r2SCAN+rVV10//rev-vdW-DF2 gives the reaction Rh(acac)3* → Rh(acac)2* + acac* on Rh(111) precovered with 2.5 CH3 per nm² (1.57 nm² cell, acac: acetylacetonate) (remark: the same calculation in rev-vdW-DF2 missed its lab check on clean surfaces' barriers; the layer rearranges into a higher form than its reference, and a lower one may exist; the search may have missed a lower arrangement of the layer; DFT didn't follow the whole path; the saddle is mainly another motion than the bond's breaking; the slab's lower magnetic state isn't used; the clean surface's value is doubtful) a change in transition-state energy from the clean surface, with both energies relative to the gas of 0.65 eV.